DFT results

1. antiferrodistortive TiSrO$_3$, Os incorporated on the Ti sublattice (Os$_{Ti}$), charge +3, spin 1/2, about C1 symmetry, nucleus: Sr with 12 O at 2.67 to 2.89 Å, 3.45 Å from the atom with the most spin, mean of 2 alike: HSE06 hybrid DFT (remark: some of the distortion may be the host's own; the isotropic part lacks core polarization) isotropic ⁸⁷Sr hyperfine coupling a -0.92 MHz, axial ⁸⁷Sr hyperfine coupling b (A∥ = a + 2b) -0.23 MHz